Simulation summary

1. rhombohedral CaAu4Ga2Al in R-3m: DFT-r2SCAN d_NN(Au–Ga) 2.55 Å, d_NN(Au–Al) 2.63 Å, d_NN(Ca–Au) 3.19 Å